orthorhombic NaCaPt2In in No. 44 | DFT (r2SCAN) | volume 21.9 Å³ per atom